{"formula": "ScPtCo2", "sg": "P4/mmm, tetragonal", "case": "AFM ↑↑↓↓", "xc": "HSE06", "remark": "doubtful: the cells may be in different spin or electronic states, so their differences needn't come from the stated change", "density of states within about 0.4 eV of the Fermi level [states/eV per atom]": 0.315, "energy relative to the parallel start [meV per Co atom]": 74.70}
{"formula": "Sr2HfFeO6", "sg": "Fm-3m, cubic", "xc": "HSE12", "calculated band gap [eV]": 0.00}
{"formula": "Li2SnF6", "sg": "P321, trigonal", "xc": "r²SCAN", "energy of formation [eV/atom]": -2.96}
{"formula": "ordered Cd0.375Zn0.625S0.75Te0.25", "sg": "P3m1, trigonal", "xc": "HSE06", "calculated band gap [eV]": 1.17}
{"formula": "GdCdAsO", "sg": "P4/nmm, tetragonal", "case": "(001) plane strained biaxially by -0.8%", "xc": "r²SCAN", "net moment [μB/atom]": 1.75}
{"formula": "β-CsPbBr3", "case": "-3% [001] uniaxial strain", "xc": "PET-MAD-S 1.6 (machine-learned potential)", "energy relative to the unstrained cell [meV/atom]": 5.112, "uniaxial stress, positive in tension [GPa]": -1.358}
{"formula": "Ta2Nb7", "sg": "C2/m, monoclinic", "xc": "GGA-PBEsol", "density of states within about 0.2 eV of the Fermi level [states/eV per atom]": 1.419, "shear modulus (Hill average) [GPa]": 39.51, "Young's modulus (Hill average) [GPa]": 110.7, "Poisson's ratio (Hill average)": 0.402, "longitudinal speed of sound in a polycrystal [km/s]": 4.750, "transverse speed of sound in a polycrystal [km/s]": 1.927}
{"formula": "Mn3Co2Ni7", "sg": "Pmmm", "xc": "GGA-PBEsol", "energy of formation [eV/atom]": -0.04}
{"formula": "MnRh5Cu2", "sg": "I4/mmm, tetragonal", "xc": "r2SCAN+rVV10", "density of states within about 0.2 eV of the Fermi level [states/eV per atom]": 1.104, "spin polarisation near the Fermi level [%]": 39.70, "largest spin moment on one atom [μB]": 3.693}
{"formula": "rhombohedral LaOF", "xc": "GGA-PBEsol", "calculated smallest direct gap [eV]": 4.152}
{"formula": "In4Al2Sb3As3", "sg": "P-4m2, tetragonal", "xc": "GGA-PBEsol", "volume [Å³/atom]": 29.5}
{"formula": "Hg3SSe2", "sg": "P3m1", "case": "+2% uniaxial strain along [0001]", "xc": "GGA-PBEsol", "energy relative to the unstrained cell [meV/atom]": 2.106, "uniaxial stress, positive in tension [GPa]": 1.252}
{"formula": "AgTlCoCl4", "sg": "I-4, tetragonal", "case": "all spins aligned parallel", "xc": "PBEsol+U", "net moment [μB/atom]": 0.43}
{"formula": "HIrS2", "sg": "Pmn2_1, orthorhombic", "xc": "GW (G0W0@r2SCAN)", "remark": "doubtful", "reflectance at 589 nm [%]": 37.71, "refractive index at 589 nm": 4.077, "extinction coefficient at 589 nm": 0.636}
{"formula": "K2LiScBr6", "sg": "I4/m, tetragonal", "case": "(001) plane strained biaxially by +1.5%", "xc": "GGA-PBEsol", "volume [Å³/atom]": 29.0}
{"formula": "Cu2Fe5Pd", "sg": "Imm2, orthorhombic", "xc": "HISS", "density of states within about 0.2 eV of the Fermi level [states/eV per atom]": 0.268, "spin polarisation near the Fermi level [%]": -21.84, "largest spin moment on one atom [μB]": 3.325}
{"formula": "C12H16Cl4N2O6Pt", "sg": "P-1, triclinic", "case": "at p = 8 GPa", "xc": "PET-MAD-S 1.6+D3(BJ) (machine-learned potential)", "lowest optical phonon at the zone centre (negative if imaginary) [cm⁻¹]": 78.49}
{"formula": "Pb2HgSn3S6", "sg": "C2/m", "xc": "WC", "energy of formation [eV/atom]": -0.53}
{"formula": "C24H56BiI9N4", "sg": "P-1, triclinic", "case": "+3% [010] uniaxial strain", "xc": "GGA-PBEsol", "energy relative to the unstrained cell [meV/atom]": 0.168, "uniaxial stress, positive in tension [GPa]": 0.174}
{"formula": "ScY2AlGaN5", "sg": "Cm, monoclinic", "xc": "GGA-PBEsol", "lowest optical phonon at the zone centre (negative if imaginary) [cm⁻¹]": 99.47}
{"formula": "La4PdAg3", "sg": "Pmm2, orthorhombic", "case": "(001) plane strained biaxially by +1.5%", "xc": "HSE06", "calculated band gap [eV]": 0.00}
{"formula": "ScCoF6", "sg": "R-3, rhombohedral", "case": "constrained to the TlCoF6 lattice", "xc": "BEEF-vdW", "net moment [μB/atom]": 0.50}
{"formula": "SnGe12Si", "sg": "R3m, rhombohedral", "xc": "HSE06", "remark": "doubtful: it includes the strain energy of another functional's geometry", "energy of formation [eV/atom]": 0.03}
{"formula": "AgBi2F8", "sg": "C2/m, monoclinic", "xc": "GGA-PBEsol", "density of states within about 0.4 eV of the Fermi level [states/eV per atom]": 0.345}